Calculated properties

According to r2SCAN, tetragonal AlSc2Y3N6 (#123) has a formation energy of -1.73 eV/atom.
According to LDA, tetragonal SnCd3S4 (#121) (remark: doubtful: it includes the strain energy of another functional's geometry) has a formation energy of -0.51 eV/atom.
According to MACE-MPA-0 (machine-learned potential), monoclinic Al7Co (#10) has a formation energy of -0.08 eV/atom.
According to LAK, tetragonal In3BN2P2 (#115) has a formation energy of -0.09 eV/atom.
According to HSE06+D3(BJ), rhombohedral InSb3SeTe5 (#160) (remark: doubtful: it includes the strain energy of another functional's geometry) has a formation energy of -0.20 eV/atom.
At the optB88-vdW level, tetragonal CuRh2Ta (#123) shows a formation energy of -0.44 eV/atom.
According to HSE06, Sc5GaN6 (Pmmm) has a formation energy of -1.73 eV/atom.
At the LDA level, trigonal TlMgAsCl6 (#149) shows a formation energy of -1.35 eV/atom.
According to PET-OMat-S (machine-learned potential), trigonal Re3TiS6Te2 (#156) (remark: doubtful: it includes the strain energy of another functional's geometry) has a formation energy of -0.37 eV/atom.
At the HSE06 level, monoclinic BiLaLi2Te4 (#10) shows a formation energy of -1.07 eV/atom.
According to GAM, orthorhombic IrRhMo2 (#47) has a formation energy of -0.18 eV/atom.
At the PET-OMAD-S (machine-learned potential) level, CaAuAgIn (F-43m) shows a formation energy of -0.46 eV/atom.
According to SCAN, rhombohedral ordered In0.2Al0.8P0.8As0.2 (#160) (remark: doubtful: it includes the strain energy of another functional's geometry) has a formation energy of -0.62 eV/atom.
According to SevenNet-0+D3(BJ) (machine-learned potential), rhombohedral AuNaF6 (#148) has a formation energy of -1.36 eV/atom.
At the PET-MAD-S 1.6 (machine-learned potential) level, cubic PtPdSb (#216) shows a formation energy of -0.31 eV/atom.
At the optB88-vdW level, orthorhombic Pt2PdPbO6 (#65) shows a formation energy of -0.87 eV/atom.
According to r2SCAN+D3(BJ), monoclinic WLuMgCaO6 (#8) has a formation energy of -2.94 eV/atom.
According to rVV10, SbScSe2Te (Cm) has a formation energy of -0.86 eV/atom.
At the r2SCAN level, trigonal NbTi5CN5 (#156) shows a formation energy of -1.68 eV/atom.
According to rSCAN, rhombohedral SnRh5 (#155) has a formation energy of -0.11 eV/atom.
At the SevenNet-l3i5 (machine-learned potential) level, rhombohedral ordered CsRb0.5Na1.5As (#166) shows a formation energy of -0.30 eV/atom.
At the mBEEF level, tetragonal Al3RhCo2 (#123) shows a formation energy of -0.90 eV/atom.
At the PBEsol level, rhombohedral RuCo3GeSi3 (#146) shows a formation energy of -0.57 eV/atom.
At the PBEsol level, orthorhombic AlInSbBi (#25) shows a formation energy of 0.01 eV/atom.